Computed values

Q: What does DFT-r2SCAN give for Ru at the Σ7 (111) twist grain boundary of fcc Cu (occupying Cu lattice sites, 0.86 solutes per nm²) (remark: the solute's site lies off the boundary plane; the solute changed the boundary's structure)?
A: The nearest-neighbor Ru-Cu distance (shortest) is 2.55 angstrom, the QTAIM (Bader) atomic charge of the Ru solute is -0.24 e and the grain boundary expansion relative to the clean boundary, measured along the boundary normal is 0.01 angstrom.